Calculated properties

BEEF-vdW predicts that a neutral B interstitial in HfTa5C5 in C2/m (33-atom cell) has a density of states within about 0.4 eV of the Fermi energy of 0.301 states/eV per atom. r2SCAN predicts that a neutral Er vacancy in half-Heusler ErAuSn in F-43m (24-atom cell) has a density of states within about 0.4 eV of the Fermi energy of 1.408 states/eV per atom, a spin polarisation near the Fermi level of -71.79 %, a M_tot per cell of 20.93 μ_B and a maximum local spin moment of 2.852 μ_B. HSE06 predicts that Ge3Sb2Se3Te3 in Cm, No. 8 has a density of states within about 0.4 eV of the Fermi energy of 0.172 states/eV per atom. N12 predicts that Zn substituting for Pt (Zn_Pt) in A15 Ti3Pt (on 1 of 8 sublattice sites) has a density of states within about 0.4 eV of the Fermi energy of 1.253 states/eV per atom. LDA predicts that Ga substituting for Al (Ga_Al) (12-fold site) in Sr3Al11 in C2/m, No. 12 (on 1 of 22 sublattice sites) has a density of states within about 0.4 eV of the Fermi energy of 0.389 states/eV per atom. r2SCAN gives neutral antisite Mn on the Zn sublattice (Mn_Zn) in Mn2ZnC in P63/mmc, No. 194 (supercell of 32 atoms) a density of states within about 0.4 eV of the Fermi energy of 0.379 states/eV per atom, a spin polarisation near the Fermi level of -34.16 % and a M_tot per cell of 43.29 μ_B. PBEsol gives CaAgGa4 in C2/m, No. 12 a density of states within about 0.4 eV of the Fermi energy of 0.371 states/eV per atom. PBEsol gives a neutral O vacancy (V_O) in Lu5Sn3O in Fmmm, No. 69 (supercell of 36 atoms) a density of states within about 0.4 eV of the Fermi energy of 0.626 states/eV per atom. r2SCAN+rVV10 predicts that a neutral O interstitial defect (O_i) in Ni3Sb in Pm-3n, No. 223 (supercell of 32 atoms) (remark: doubtful: the average over energy may be far from the value at the Fermi level itself, and can even change the other way) has a density of states within about 0.4 eV of the Fermi energy of 0.869 states/eV per atom. OFR2 predicts that Mg12Zn2AlGa in P4/mmm, No. 123 has a density of states within about 0.4 eV of the Fermi energy of 0.373 states/eV per atom. HISS gives La3GaO in C2/m a density of states within about 0.4 eV of the Fermi energy of 0.625 states/eV per atom. PBEsol gives Zr substituting for Ca (Zr_Ca) (12-fold site) in Ca3Cu in P4/mmm, No. 123 (on 1 of 24 sublattice sites) a density of states within about 0.4 eV of the Fermi energy of 1.025 states/eV per atom.